Calculated properties

Within r2SCAN meta-GGA, an O atom (neighbours Ga at 1.92 Å (which has 4 O), In at 2.17 Å (5 O), In at 2.22 Å (6 O), In at 2.47 Å (6 O)) in amorphous In-Ga-Zn-O (In:Ga:Zn = 1:3:2) (defect-free, melt-quenched sample 1) (remark: not checked against measurements; a learned potential made the glass) is found to have an initial-state oxygen 1s core-electron binding energy minus its mean value in the film without defects of 0.20 eV.

the Σ3 (111)[1-10] symmetric tilt grain boundary in rock-salt ZrN was studied in DFT (PBEsol) (remark: not checked against measurements; sensitive to the k-points), where its grain boundary energy equals 0.129 J m-2.

wurtzite AlN with In on 16.7% of the cation sites ((0001) film at +1% biaxial strain, one quasi-random Al40In8N48 cell) was studied in DFT (PBEsol) (remark: not checked against measurements), where its lattice parameter a equals 3.211 Å and its cell parameter c equals 5.081 Å.

A surface In atom (bonded to 3 P, and to O of the adsorbate; 2.3 Å below the adsorbate-free surface's top heavy atom; one of 2 alike) beside reacted O3 (split into 3 × O (on In and P)) on bare, unpassivated (110) InP (adsorption density 0.68 nm⁻²) was studied in r²SCAN ΔSCF on r²SCAN+rVV10 geometries (remark: its lab check passed, but had no case like this; its calibration, in a metal, may not carry over; other products may be lower), where its In 3d5/2 core ionization energy (relative to the vacuum level of the surface with no adsorbate, calibrated using one experimental peak) equals 449.27 eV.